DFT-r2SCAN gives Ni5O8 (space group R-3m, no. 166) a mass density of 5.33 g/cm^3 and a cohesive energy per atom of 4.56 eV atom⁻¹. r2SCAN+rVV10 gives Ca4Te3S (space group P-43m) a mass density of 2.99 g/cm^3, a formation energy ΔEcp relative to the most competing phases of 350 meV atom⁻¹ and a cohesive energy per atom of 4.15 eV atom⁻¹. r2SCAN+rVV10 gives In(SH)S (space group Pmn2_1, no. 31) a mass density of 3.52 g/cm^3, a formation energy ΔEcp relative to the most competing phases of 58 meV atom⁻¹ and a cohesive energy per atom of 3.27 eV atom⁻¹. Experiment gives Cu2HgSnTe4 (I-42m) a density of 6.81 g/cm³ (tetragonal, calculated from lattice parameters, X-ray diffraction). r2SCAN+rVV10 gives stannite Cu2HgSnTe4 a mass density of 6.67 g/cm^3, a formation energy ΔEcp relative to the most competing phases of 2 meV atom⁻¹ and a cohesive energy per atom of 2.95 eV atom⁻¹. DFT-r2SCAN predicts that Ag2MgGeTe4 (space group I-4) has a mass density of 5.35 g/cm^3, a formation energy ΔEcp relative to the most competing phases of 3 meV atom⁻¹ and a cohesive energy per atom of 2.88 eV atom⁻¹. DFT-r2SCAN gives ScNiCu2 (space group R-3m) a mass density of 7.00 g/cm^3, a formation energy ΔEcp relative to the most competing phases of 60 meV atom⁻¹, a cohesive energy per atom of 4.37 eV atom⁻¹ and a total density of states (TDOS) at EF of 0.62 per eV per atom. DFT-r2SCAN predicts that Ca7Sn3O2 (space group Cmmm, no. 65) has a mass density of 3.94 g/cm^3, a formation energy ΔEcp relative to the most competing phases of 90 meV atom⁻¹, a cohesive energy per atom of 4.04 eV atom⁻¹ and a total density of states (TDOS) at EF of 0.34 per eV per atom. rev-vdW-DF2 predicts that MgAl2Se4 (space group R-3m) has a mass density of 3.85 g/cm^3 and a formation energy ΔEcp relative to the most competing phases of 26 meV atom⁻¹. r2SCAN+rVV10 predicts that CsSc(SeO3)2 (space group P6_3, no. 173) has a mass density of 4.24 g/cm^3, a formation energy ΔEcp relative to the most competing phases of 11 meV atom⁻¹ and a cohesive energy per atom of 4.68 eV atom⁻¹. DFT-r2SCAN gives MgZr4N5 (space group C2/m, no. 12) a mass density of 6.47 g/cm^3, a formation energy ΔEcp relative to the most competing phases of 29 meV atom⁻¹, a cohesive energy per atom of 6.65 eV atom⁻¹ and a total density of states (TDOS) at EF of 0.25 per eV per atom. DFT-r2SCAN gives BaThN2 (space group P6_3/mmc, no. 194) a mass density of 8.40 g/cm^3, a formation energy ΔEcp relative to the most competing phases of -91 meV atom⁻¹ and a cohesive energy per atom of 5.80 eV atom⁻¹. As measured, Zr2Ni3 (amorphous) has a density of 7.81 g/cm³. DFT-r2SCAN predicts that Zr2Ni3 (space group Fdd2, no. 43) has a mass density of 7.92 g/cm^3, a formation energy ΔEcp relative to the most competing phases of 54 meV atom⁻¹, a cohesive energy per atom of 5.46 eV atom⁻¹ and a total density of states (TDOS) at EF of 0.66 per eV per atom. r2SCAN+rVV10 predicts that KPrTe2 (space group R-3m, no. 166) has a mass density of 4.83 g/cm^3 and a formation energy ΔEcp relative to the most competing phases of -127 meV atom⁻¹. r2SCAN+rVV10 gives LaGaTeO6 (space group P-31c, no. 163) a mass density of 6.01 g/cm^3, a formation energy ΔEcp relative to the most competing phases of -24 meV atom⁻¹ and a cohesive energy per atom of 5.28 eV atom⁻¹. r2SCAN+rVV10 predicts that BiSc6Se5 (space group C2/m, no. 12) has a mass density of 5.70 g/cm^3, a formation energy ΔEcp relative to the most competing phases of 53 meV atom⁻¹, a cohesive energy per atom of 5.09 eV atom⁻¹ and a total density of states (TDOS) at EF of 0.53 per eV per atom. DFT-r2SCAN predicts that Bi2ZnO4 (space group P4/ncc, no. 130) has a mass density of 8.30 g/cm^3, a formation energy ΔEcp relative to the most competing phases of 67 meV atom⁻¹ and a cohesive energy per atom of 3.80 eV atom⁻¹.